r2SCAN+rVV10 gives Bi₄Th₃O₈S₄ (I4/mmm) (remark: or more) a largest principal value of the conduction-band effective mass tensor of 50 mₑ and a hole effective mass in the heaviest direction of 50 mₑ. r2SCAN+rVV10 predicts that Ti₂TaO₆Br (Cmcm) (remark: or more) has a largest principal value of the conduction-band effective mass tensor of 50 mₑ and a hole effective mass in the heaviest direction of 50 mₑ. r2SCAN+rVV10 gives Y₃Bi₄O₈Cl₅ (P4mm) (remark: or more) a largest principal value of the conduction-band effective mass tensor of 50 mₑ and a hole effective mass in the heaviest direction of 50 mₑ.